Y3Mg2Ga (P-3m1); r2SCAN; reflectance at a wavelength of 450 nm: 55 %; reflectance at a wavelength of 550 nm: 53 %; reflectance at a wavelength of 633 nm: 53 %; reflectance at a wavelength of 650 nm: 53 %
Au8In3 (C2/m); r2SCAN; reflectance at a wavelength of 450 nm: 68 %; reflectance at a wavelength of 550 nm: 75 %; reflectance at a wavelength of 633 nm: 78 %; reflectance at a wavelength of 650 nm: 79 %
Ti2CrIr2PdAl2 (P-4m2); r2SCAN; reflectance at a wavelength of 450 nm: 45 %; reflectance at a wavelength of 550 nm: 49 %; reflectance at a wavelength of 633 nm: 50 %; reflectance at a wavelength of 650 nm: 49 %
La2Ga3Sn3 (Pmmm); r2SCAN; reflectance at a wavelength of 450 nm: 67 %; reflectance at a wavelength of 550 nm: 72 %; reflectance at a wavelength of 633 nm: 73 %; reflectance at a wavelength of 650 nm: 73 %